Simulation summary

Compound, System, Method, Remark, Result
pristine RuAl(110), "I atom (bonded to Si; one of 2 alike) of intact adsorbed SiI4, 1.00 nm⁻² coverage", RPBE ΔSCF on r²SCAN+rVV10 geometries, "its lab check passed, but had no case like this; at best metastable, as a reacted form is lower; a charge-transfer final state, so the main line may lie higher", "binding energy of the I 3d5/2 photoemission line (zero at the Fermi level, calibrated using one measured line) 619.08 eV"
(101) surface of α-cristobalite SiO₂ with 4.9 Q³ silanols/nm², "band of the O-H stretch of OH bonded to Si (2 modes per cell) at the reacting site before the step O-H* + SiH2I2 → O-SiH2I* + HI, 1.6 nm² supercell", r²SCAN+rVV10, -, average interatomic distance in the bonds that stretch 0.964 angstrom; Cartesian interatomic force constant along the bond 48.9 eV/Å²
Si dangling-bond defect of the N_2O≡Si type near the interface of Si₄O₅N₂ on Si(001), "4.1 Å into the amorphous Si4O5N2 from interface 1, total charge 0, reaction: Si-Cl + H2O → Si-OH + HCl", r²SCAN + harmonic transition-state theory, "one path at one site in one model; an end point may not be fully relaxed; the path dips below its start; only H's modes are counted, with one too many at the saddle; no tunnelling; not checked against measurements", "forward kinetic isotope effect, k_H/k_D, at 125 °C 1.5; forward kinetic isotope effect, k_H/k_D, at 400 °C 1.3"
the gas-phase dissociation WO2(OiPr)2⁺ → WO2(OiPr)⁺ + OiPr, -, ωB97M-V//ωB97X-D3(BJ), not checked against measurements, 0 K dissociation energy 3.63 eV
CFI₂⁺ + I + 2e⁻ channel in electron ionization of gaseous CFI₃, -, PBE0-D3(BJ)//ωB97X-D3(BJ), -, thermodynamic energy threshold E_thr at 0 K 9.44 eV
amorphous InGaZnO4 (cooled at 270 K/ps), "O atom (neighbours Ga at 1.88 Å (which has 4 O), Ga at 1.89 Å (4 O), Ga at 2.01 Å (4 O); 2.16 Å from the defect) at an O vacancy holding one H (charge +1; as H on metal; the missing O was bonded to 2 In and 2 Ga; nearest metals Ga at 1.8 Å, In at 2.1 Å, Ga at 2.3 Å, In at 2.5 Å and In at 3.6 Å)", r2SCAN meta-GGA, "not checked against measurements; a learned potential made the glass; without the cell's charged background, about 0.2 eV higher per unit of positive charge; with the core hole its sign may differ", "O 1s binding energy shift in the initial-state approximation, relative to the O mean in the pristine film 0.62 eV; ΔE_B(O 1s, initial state) with respect to the same site in the defect-free cell 0.82 eV"
one extra H2O molecule (intact or dissociated into two OH groups) in amorphous In-Ga-Zn-O (In:Ga:Zn = 5:1:6), "at a site beside a void where it rests at charge 0 as two hydroxyls, with O bonded to Zn at 2.01 Å, Zn at 2.18 Å, In at 2.21 Å, and O bonded to Ga at 2.04 Å, In at 2.35 Å, Zn at 2.38 Å", HSE06 (relaxed in HSE06), "a learned potential made the glass; not checked against measurements, and a related check on crystals missed; one site in one model; includes a lasting rearrangement of the glass", total energy of the two-hydroxyl configuration minus that of the molecular configuration -0.51 eV
polar orthorhombic (Pca21) Hf0.5Zr0.5O2 with Ti on 6.25% of the cation sites, "(001) film at +2% biaxial strain, one quasi-random Hf15Zr15Ti2O64 cell, single domain, axis 1 the long one and 3 along the polarization as counted from fluorite", DFT-LDA, not checked against measurements, "effective piezoelectric coefficient d33,f of a clamped film along the film normal -7.30 pm/V"
freestanding (001)-oriented monoclinic HfO₂ (P21/c) thin film with a thickness of 6 cation layers, "O → NH substitution, 1 per 26 Å² on each side", one-shot HSE06 on r²SCAN+rVV10 orbitals and geometries, not checked against measurements; sensitive to the arrangement of H, "change in ionization potential relative to the bare film (from the bulk VBM, averaged over both surfaces) -1.02 eV"
amorphous In-Ga-Zn oxide (In:Ga:Zn = 1:3:2), "O atom (bonded to 1 In and 2 Ga; to 1 In and 3 Ga without the defect; 3.88 Å from the defect) at interstitial H (charge -1; as a hydroxyl; nearest metals Ga at 2.3 Å, Zn at 2.5 Å, Ga at 2.8 Å, Zn at 2.8 Å and Ga at 2.9 Å)", LAK on r²SCAN geometries, "such values missed their lab check; a learned potential made the glass; metals trap two of the electrons, and in HSE06 such forms are almost never as stable as charge +1; the sign means little, as η is near 1", nuclear quadrupole coupling constant C_Q of ¹⁷O -1.41 MHz
HCOOH adsorbed on bare Cu(111), "coverage 1.14 per nm², intact", rev-vdW-DF2, the same calculation in r2SCAN+rVV10 missed its lab check, binding energy to the surface (negative if bound) -0.43 eV
the reaction Ru(acac)(CO)* → Ru(acac)* + CO* on Ru(10-15), acac: acetylacetonate, harmonic transition-state theory on RPBE//rev-vdW-DF2, -, "decadic logarithm of the forward rate coefficient in s⁻¹ at 200 °C 10.3; decadic logarithm of the forward rate coefficient in s⁻¹ at 300 °C 10.7; decadic logarithm of the forward rate coefficient in s⁻¹ at 400 °C 11.0; log10 of the site-normalized backward rate constant in s⁻¹ at unit coverages, 300 °C 13.1"